Calculated properties

TiW3 (Fm-3m), dilute Si solute
functional: r²SCAN
remark: it replaces W; with a chemical potential of -0.11 eV for the replaced atom
solution energy referenced to the solute's elemental chemical potential: -0.76 eV

CaAu3Ga (Pa-3), dilute limit of Te doping
functional: r²SCAN
remark: it replaces Au; with a chemical potential of -0.34 eV for the replaced atom
solution energy referenced to the solute's elemental chemical potential: 0.17 eV

SrPdBi (Pnma), dilute limit of Zr doping
functional: r2SCAN+rVV10
remark: it replaces Sr; with a chemical potential of -1.81 eV for the replaced atom
solution energy referenced to the solute's elemental chemical potential: -0.66 eV

SrRh2Ge2 (I4/mmm), dilute limit of Sb doping
functional: r²SCAN
remark: it replaces Ge; with a chemical potential of -1.63 eV for the replaced atom
solution energy referenced to the solute's elemental chemical potential: -1.23 eV

BaAu3Ge (P4/nmm), dilute P solute
functional: r²SCAN
remark: it replaces Au; with a chemical potential of -0.32 eV for the replaced atom
solution energy referenced to the solute's elemental chemical potential: -0.30 eV

AlB2-type scandium diboride, dilute limit of Si doping
functional: r²SCAN
remark: it replaces B; with a chemical potential of -1.35 eV for the replaced atom
solution energy referenced to the solute's elemental chemical potential: -0.23 eV

WCoP (Pnma), dilute limit of Cu doping
functional: r²SCAN
remark: it replaces W; with a chemical potential of 0.0 eV for the replaced atom
solution energy referenced to the solute's elemental chemical potential: 0.44 eV

WTe2 (tungsten(IV) telluride) (Pmn2_1), dilute limit of Al doping
functional: r2SCAN+rVV10
remark: it replaces W; with a chemical potential of -0.34 eV for the replaced atom
solution energy referenced to the solute's elemental chemical potential: 0.41 eV

MoCoB (Pnma), dilute limit of Ag doping
functional: r²SCAN
remark: it replaces Mo; with a chemical potential of -0.58 eV for the replaced atom
solution energy referenced to the solute's elemental chemical potential: 2.94 eV

antiperovskite Mn3SnN (Pm-3m), dilute S solute
functional: r²SCAN
remark: it replaces N; with a chemical potential of -1.43 eV for the replaced atom
solution energy referenced to the solute's elemental chemical potential: -0.50 eV

WC-type niobium(III) nitride (P-6m2), dilute limit of Te doping
functional: r²SCAN
remark: it replaces Nb; with a chemical potential of -1.63 eV for the replaced atom
solution energy referenced to the solute's elemental chemical potential: 5.24 eV

kagome iron monostannide (P6/mmm), dilute limit of S doping
functional: r²SCAN
remark: it replaces Sn; with a chemical potential of 0.0 eV for the replaced atom
solution energy referenced to the solute's elemental chemical potential: -0.37 eV

cubic zirconium(III) nitride, dilute limit of Ga doping
functional: r²SCAN
remark: it replaces Zr; with a chemical potential of -2.72 eV for the replaced atom
solution energy referenced to the solute's elemental chemical potential: 1.76 eV

Yb5Pb3 (P6_3/mcm), dilute limit of Si doping
functional: r²SCAN
remark: it replaces Pb; with a chemical potential of -0.84 eV for the replaced atom
solution energy referenced to the solute's elemental chemical potential: -0.50 eV

orthorhombic ruthenium diboride, dilute limit of Rh doping
functional: r²SCAN
remark: it replaces Ru; with a chemical potential of -0.94 eV for the replaced atom
solution energy referenced to the solute's elemental chemical potential: -0.21 eV

Ir2Si (Pnma), dilute limit of Ti doping
functional: r²SCAN
remark: it replaces Si; with a chemical potential of -1.7 eV for the replaced atom
solution energy referenced to the solute's elemental chemical potential: -2.41 eV